Calculated properties

| crystal | space group | case | measured | functional | remark | result |
|---|---|---|---|---|---|---|
| Mg1 Nb2 S4 | Pnnm, No. 58 | (100) slab, terminated by a half-occupied layer of MgNb2 over 2 S, 2 S, MgNb2 and 2 S | - | DFT-r2SCAN | - | γ_surf 1.39 J m-2 |
| Ca2MgWO6 | P21/c | F on O's site, site 4e at 0.26 0.72 0.45, in the growth that favours it most | - | r²SCAN with HSE06 band edges | further charges may be stable | formation energy in the +1 charge state with the Fermi level at the valence band maximum -3.07 eV; formation energy in the 0 charge state with the Fermi level at the valence band maximum 0.73 eV |
| ZnTe | P6422 | (10-12) surface, ending in ZnTe over ZnTe and ZnTe, from the bulk band edges | ZnTe (cubic, F-43m): electron affinity = 3.5 eV | DFT-HSE06 | - | CBM depth below vacuum 4.11 eV |
| MgxZn1−xTe (x = 0.622) | F-43m, No. 216 | random solid solution | - | DFT-HSE06 | - | calculated energy gap including spin-orbit interaction 2.55 eV; calculated band gap bowing parameter 0.60 eV |
| Rb2UO2Cl4·2H2O | P-1, No. 2 | (1-10) slab, terminated by O over H, from the bulk band edges | - | DFT-HSE06 | - | ionization potential (IP) 7.92 eV |
| Li2 Se4 Sn1 Zn1 | Pc, No. 7 | tin-site antimony, growth conditions giving the lowest defect formation energy | - | r²SCAN with HSE06 band edges | - | formation energy (EF = Eg/2) 0.57 eV |
| Al2 Mg1 N4 Si1 | I-42m, No. 121 | magnesium antisite on the aluminum site | - | DFT-HSE06 | further charges may be stable | acceptor ionization energy (0/−) 0.78 eV; transition level ε(0/−) measured down from the CBM 3.70 eV |
| trirutile Fe2TeO6 | - | neutral oxygen vacancy defect, Wyckoff position 8j (0.31, 0.31, 0.34), O-rich limit | - | r²SCAN+U | - | E_f 2.90 eV |
| L12 NiPt3 | - | dilute solid solution of aluminum | - | DFT-r2SCAN | it replaces Ni | solution energy referenced to the solute chemical potential at saturation 0.15 eV; misfit volume ΔV 1.5 Å³ per solute atom |
| Ba1 P4 Te2 | Pnma, No. 62 | hydrogen interstitial, growth conditions giving the lowest defect formation energy | - | r²SCAN+rVV10 with HSE06 band edges | further charges may be stable | formation energy in the +1 charge state with the Fermi level at the valence band maximum 0.53 eV; formation energy in the 0 charge state with the Fermi level at the valence band maximum 1.52 eV; formation energy in the -1 charge state with the Fermi level at the valence band maximum 2.47 eV |
| Cu1 Er3 S7 Sn1 | P63, No. 173 | tin vacancy defect | - | r²SCAN with HSE06 band edges | further charges may be stable | unpaired-spin count for q = +2 0.00; unpaired-spin count for q = 0 0.00; unpaired-spin count for q = -2 0.00; unpaired-spin count for q = -3 1; unpaired-spin count for q = -4 0.00 |
| Se6 Ti2 Zr1 | C2/m, No. 12 | - | - | r²SCAN+rVV10 | - | electron affinity of an isolated layer 5.43 eV; geometric thickness of one layer (without vdW radii) 3.14 Å; relaxation strain of the exfoliated layer 0.0 %; centre-to-centre layer separation in the crystal 6.30 Å; d_min (interlayer, atom to atom) 3.71 Å |